DFT results

At the PBEsol+DMFT level, L12 CrPt<sub>3</sub> shows a largest screened d-shell local moment in the paramagnetic phase of 3.505 μ_B and a largest instantaneous d-shell magnetic moment of 3.754 μ_B.

At the PBEsol+DMFT level, Sc2CoGa [Fm-3m] (remark: not the ground state) shows a largest screened d-shell local moment in the paramagnetic phase of 0.804 μ_B and a largest instantaneous d-shell magnetic moment of 1.609 μ_B.